crystal & symmetry & case & method & remark & ω_max(Γ) [cm⁻¹] \\
\hline
Sc6Bi2SbS3 & C2/m & - & MACE-MPA-0 (machine-learned potential) & without LO-TO splitting & 284 \\
rhombohedral Si3 Sn1 & R-3m, rhombohedral & +3% biaxial strain in the (0001) plane, other dimensions held & PBEsol & without LO-TO splitting & 455 \\
rhombohedral Ag5 Pd1 & R32, rhombohedral & - & r²SCAN & without LO-TO splitting & 175 \\
rhombohedral Ge1 Ni1 Sr2 & R3m, rhombohedral & - & PBEsol & without LO-TO splitting & 216 \\
tetragonal As2 Mg2 Na1 Rb1 & P4mm, tetragonal & - & PBE0 & without LO-TO splitting & 306 \\
rhombohedral Cu1 O1 Sc2 & R3m, rhombohedral & +1.5% biaxial strain in the (0001) plane & HSE06 & without LO-TO splitting & 334 \\
CdSc2Se4 & P-42m & - & PBEsol & without LO-TO splitting & 285 \\
trigonal Ca1 La2 Te3 & P-3m1, trigonal & - & PBEsol & without LO-TO splitting & 170 \\
tetragonal Cu1 Ge2 Ni1 Y1 & I-4m2, tetragonal & - & PET-OMat-S (machine-learned potential) & without LO-TO splitting & 243 \\
rhombohedral Hf1 Mg1 N2 & R-3m, rhombohedral & - & PBEsol & without LO-TO splitting & 647 \\
tetragonal Al3 Ga2 N5 & I4/mmm, tetragonal & +1.2% shear strain between [110] and [001] & PBEsol & without LO-TO splitting & 763 \\
monoclinic Ba2 Ca1 Nb1 O6 & C2/m, monoclinic & -4.5% uniaxial strain along [100] & r²SCAN & without LO-TO splitting & 764 \\
orthorhombic I1 Se1 Y1 & Pmmn, orthorhombic & -3% biaxial strain in the (001) plane, other dimensions held & optB88-vdW & without LO-TO splitting & 236 \\
tetragonal Al2 Mn1 & P4/mmm, tetragonal & - & HSE06 & doubtful; without LO-TO splitting & 363 \\
tetragonal Ba1 La2 Se5 Zn1 & I4/mcm, tetragonal & on the lattice of BaLa2ZnS5 & r²SCAN & without LO-TO splitting & 292 \\
Cs2Pd2PtSe4 & Fmmm & - & PBEsol & without LO-TO splitting & 250 \\